We ran PET-MAD-S 1.6+D3(BJ) (machine-learned potential) on Cl on the S site (Cl_S) in 2H-WS2 (+3% biaxial strain in the (0001) plane, 1/16 doping) and found that its substitution energy is 0.73 eV.